Simulation summary

ωB97M-V//ωB97X-D3(BJ) gives gaseous Rh(OH)2Cl a ground-state spin multiplicity of 1.
ωB97M-V//ωB97X-D3(BJ) predicts that gaseous Mo(NCMe)2⁺ (rearranged, cation of: bis(acetonitrile)molybdenum) has a spin multiplicity of the ground state of 6.
ωB97M-V//ωB97X-D3(BJ) predicts that gaseous MnCp(CO)(PF3)⁺ (cation of: carbonyl(cyclopentadienyl)(trifluorophosphine)manganese) (remark: a ground state's spin is unsure) has a spin multiplicity of the ground state of 4.
ωB97M-V//ωB97X-D3(BJ) gives gaseous Mo(NH2)4Cl a ground-state spin multiplicity of 2.
ωB97M-V//ωB97X-D3(BJ) predicts that gaseous Pt(MeCp)(NH2)3 (remark: a ground state's spin is unsure) has a ground-state spin multiplicity of 1.
ωB97M-V//ωB97X-D3(BJ) predicts that gaseous Fe(CO)4(PMe3)⁺ (cation of: tetracarbonyl(trimethylphosphine)iron) has a spin multiplicity of the ground state of 2.
ωB97M-V//ωB97X-D3(BJ) gives gaseous WH3Cl2 a ground-state spin multiplicity of 2.